| crystal | symmetry | system | theory | remark | largest local magnetic moment (spin contribution) [Bohr magnetons] |
|---|---|---|---|---|---|
| Ti5O9 | P-1 | - | HSE12s | - | 0.658 |
| rutile IrO2 | - | Re substituting for Ir, 1/8 substitution | HSEsol | - | 0.651 |
| BeZnTe2 | Pmc21 | neutral Zn-on-Te antisite (site 1 of 2), 32-site supercell | SCAN+rVV10 | doubtful: the result may have an error that comes from the set-up or the analysis | 0.209 |
| LaCoSb2(100) slab | P4/nmm | d_slab = 4.3 Å | GGA-PBEsol | - | 0.000 |
| PrTeCl | P4/nmm | (100) surface, 4.4 Å film | r²SCAN | - | 2.102 |
| InZnVF6(11-20) slab | P312 | d_slab = 8.0 Å | r²SCAN | - | 1.635 |
| HfCrRuAl(110) slab | F-43m | d_slab = 11.0 Å | GGA-PBEsol | - | 3.078 |
| KH3Cu2P2O8F2 | C2/m | - | r²SCAN+D3(BJ) | - | 0.744 |
| SrLaFeSnO6 | Pc | - | r²SCAN+rVV10 | not the ground state | 4.056 |
| MgCoNi2N | P4/mmm | - | HSE06 | - | 1.716 |
| BaGd2PdO5 | P4/mbm | - | GGA-PBEsol | - | 6.832 |
| CuPtF6 | P-1 | Cr substituting for Cu (site 1 of 2), 1 in 6 | r²SCAN | doubtful | 2.535 |
| BaAgNiF6 | C2 | - | r²SCAN | - | 1.356 |
| Ra2IrNiO6 | Fm-3m | - | mBEEF | - | 1.716 |
| K2Ca2SbBi | P4mm | Te substituting for Bi, 1/4 substitution | mTASK | - | 0.044 |
| Ta2VO6 | C2/m | (010) surface, 7.4 Å film | TM | - | 2.586 |
| NiCu3O6 | Cmmm | Mn substituting for Cu (site 1 of 2), 1 in 9 | GGA-PBEsol | doubtful: two programs disagree under PBEsol | 2.264 |
| Ba2LaRuO6 | P-1 | Lu substituting for Ba, 12.5% Lu | HSE06 | not the ground state; doubtful: differences from other cells or methods may come from unequal k-meshes, smearings or other settings | 1.872 |
| NiFe(001) slab | I41/amd | d_slab = 12.4 Å | GGA-PBEsol | - | 2.955 |
| Mn2Fe3Ni3 | P4mm | - | GGA-PBEsol | doubtful: a reported test of magnetic order or of stability may not show what is said of it | 2.771 |
| K2FeCuC6N6 | P-1 | - | MS0 | - | 0.730 |
| Rb2ScInCl6 | R-3 | neutral H at an interstitial site, 30-site supercell | r²SCAN | doubtful: the result may have an error that comes from the set-up or the analysis | 0.171 |
| Li3NbO4 | I-43m | Mo substituting for Nb, 1/4 substitution | r²SCAN | doubtful | 0.567 |
| K2AgVSe4(100) slab | Fddd | d_slab = 7.3 Å | HISS | - | 2.394 |
| TiFeNiAl | F-43m | neutral Ni monovacancy, 32-site supercell | GGA-PBEsol | doubtful: the cell, or its vacuum, may be too small for this result | 0.747 |
| K2LiSb | Cmcm | neutral Li self-interstitial, 32-site supercell | RS-DDH | - | 0.013 |
| Rb2AgVSe4(100) slab | Fddd | d_slab = 7.4 Å | GGA-PBEsol | - | 1.969 |
| 3R-AgInO2 | - | Sb substituting for Ag, 1/7 substitution | HSE06 | doubtful: differences from other cells or methods may come from unequal k-meshes, smearings or other settings | 0.842 |
| RuTlF6(11-20) slab | R-3m | d_slab = 11.6 Å | HSE06 | - | 1.891 |
| CaCoF4(101) slab | I41/a | d_slab = 9.4 Å | r²SCAN+rVV10 | - | 2.668 |
| NaMoTl2F6 | Fm-3m | - | optB88-vdW | - | 2.401 |
| Bi2O2Se | I4/mmm | Re substituting for Bi, 1 in 18 | HSE06 | doubtful: the result may have an error that comes from the set-up or the analysis | 1.092 |